First-principles data

C4H4BBr in P21212; r²SCAN+D4; ΔE_f 0.10 eV atom⁻¹
Bi1 Cu1 Mg1 Pd1 in F-43m; r2SCAN meta-GGA; ΔE_f -0.13 eV atom⁻¹
Ge1 S2 in P-4m2; r2SCAN meta-GGA; calculated E_g (direct) 1.63 eV
W2OsN in P-6m2; r2SCAN meta-GGA; calculated E_gap 0.00 eV
Ga1 O6 Sr2 Ta1 in I4/m; Meep, on r²SCAN with the gap of HSE06; wire-grid polarizer extinction ratio at 193 nm 18.5 dB; transmittance of the wire-grid polariser at a wavelength of 193 nm 10 %
As2 Ga1 In1 Sr1 in P63mc, (10-10) slab; r2SCAN meta-GGA; E_vac − E_F 3.42 eV
B9 C2 N9 in R3m; GGA-PBEsol; average volume per atom 5.8 Å3/atom
ordered Zr0.5Ti0.5 in P-6m2; r2SCAN meta-GGA; majority-minus-minority spin polarisation of the current 0.00 %; lowest Drude plasma frequency in any crystal direction 3.60 eV; maximum plasma frequency over all directions 3.85 eV; ρλ product 13.8 10⁻¹⁶ Ω m²; ρλ along the best axis 13.3 10⁻¹⁶ Ω m²; resistivity × electron MFP, worst axis 14.0 10⁻¹⁶ Ω m²
H1 Hf1 Ir3 in R3m; r2SCAN meta-GGA; modulus of elasticity in shear 148 GPa; E 379 GPa
Co1 Fe4 Ni5 in P4/m; r2SCAN meta-GGA; largest atomic magnetic moment 2.98 μB; J_s 1.77 T; Fermi-level spin polarization magnitude 39 %; magnetic energy difference ΔE = E_other − E_FM (lowest-energy other order) 140 meV per magnetic atom
Fe6SiB2 in Immm; r2SCAN meta-GGA; total magnetic moment per atom 1.51 μB/atom
delafossite CuRhO2, temperature: 300; Boltzmann equation in PET-MAD, on a structure that the potential relaxed and DFT didn't; ratio of coherences' conductivity κ_C to total lattice thermal conductivity at room temperature (Boltzmann equation, machine-learned force field) 0.20 %; relative contribution of four-phonon processes to the scattering of heat-carrying modes at room temperature, from the Boltzmann transport equation with a machine-learned potential 24.9 %; MLIP-BTE mean free path Λ_50 at 50% thermal conductivity accumulation at room temperature 66.2 nm; κ_L along a at room temperature (MLIP, BTE) 53.26 W/(m·K); κ_L along b at room temperature (BTE, MLIP) 53.26 W/(m·K); κ_ph ∥ c (300 K, BTE, ML potential) 55.21 W/(m·K)
P4 S6 in P21/c; r²SCAN+rVV10; total magnetic moment per atom 0.00 μB/atom
BaIr3Al4 in P4/mmm; SCAN; ρ_calc 9.25 g cm⁻³; DOS at E_F 0.46 per eV per atom
Pd1 S6 V2 in C2/m, spin-orbit: if heavy; linear response in r²SCAN; electron-phonon mass enhancement parameter λ 0.19
F2 Nb1 O2 Tl1 in Cc; r²SCAN+rVV10; ΔE_f -2.72 eV atom⁻¹
Be2GeO4 in I-42d; PBE0; calculated E_g (direct) 6.79 eV; ρ_calc 4.25 g cm⁻³; E_hull (compound itself excluded from the hull) 73 meV/atom; vs measured: Be2GeO4 (R-3): density 3.868 g/cm³
As1 La2 Li1 O6 in P2/c; r2SCAN meta-GGA; average sound velocity v_m 2.99 km/s; fastest elastic wave speed in any crystal direction 6.23 km/s; lowest elastic wave velocity along any direction 2.01 km/s; polycrystalline acoustic impedance 29.4 MRayl; κ_min (Cahill, 300 K) 0.93 W/(m·K)
Ba1 Pd5 Sb4 in P4/n, (310) slab; r2SCAN meta-GGA; specific surface energy 0.53 J m-2
ordered Sr0.25Ca0.75O in Pm-3m; r2SCAN meta-GGA; B_0 110 GPa
Bi1 Ni1 Rh3 Te3 Y4 in R3m, temperature: 300; Boltzmann equation in r²SCAN+rVV10; mean κ_lat at room temperature obtained by solving the phonon Boltzmann equation with r2SCAN force constants 3.92 W/(m·K); lowest directional κ_L at room temperature (r2SCAN, phonon BTE) 3.87 W/(m·K); max/min LTC anisotropy at room temperature (DFT-r2SCAN + BTE) 1.03; average relative linewidth ⟨Γ/ω⟩ at room temperature from the r2SCAN phonon Boltzmann equation 0.86 %; ratio of coherence conductivity κ_c to total lattice thermal conductivity κ_L at room temperature (BTE with the r2SCAN functional) 4.50 %
As1 La1 Ni1 O6 in P-6c2; HSE06 hybrid DFT; calculated E_g (direct) 3.22 eV
Al2H3F3 in P1, temperature: 300; Boltzmann equation in r²SCAN; average κ_L (r2SCAN, 300 K) 18.6 W/(m·K); lowest directional κ_L at room temperature (r2SCAN, phonon BTE) 15.67 W/(m·K); max/min LTC anisotropy at room temperature (DFT-r2SCAN + BTE) 1.45; average relative linewidth ⟨Γ/ω⟩ at room temperature from the r2SCAN phonon Boltzmann equation 1.01 %; ratio of coherence conductivity κ_c to total lattice thermal conductivity κ_L at room temperature (BTE with the r2SCAN functional) 1.21 %
As3 Ge16 Rb1 Si3 in R3m, temperature: 300; Boltzmann equation in PET-MAD, on a structure that the potential relaxed and DFT didn't; ratio of coherences' conductivity κ_C to total lattice thermal conductivity at room temperature (Boltzmann equation, machine-learned force field) 2.62 %; relative contribution of four-phonon processes to the scattering of heat-carrying modes at room temperature, from the Boltzmann transport equation with a machine-learned potential 5.1 %; MLIP-BTE mean free path Λ_50 at 50% thermal conductivity accumulation at room temperature 183.2 nm; κ_L along a at room temperature (MLIP, BTE) 6.74 W/(m·K); κ_L along b at room temperature (BTE, MLIP) 6.74 W/(m·K); κ_ph ∥ c (300 K, BTE, ML potential) 7.27 W/(m·K)